Computed values

compound	space group	functional	remark	result
Zn4Te3Se	Cm	DFT (PBEsol)	doubtful	one-third of the trace of the high-frequency dielectric tensor 7.235; isotropically averaged refractive index n(λ → ∞) 2.690
Mg3BeTe4	P-43m	DFT (PBEsol)	-	one-third of the trace of the high-frequency dielectric tensor 6.149; isotropically averaged refractive index n(λ → ∞) 2.480; birefringence Δn (ne − no) 0.000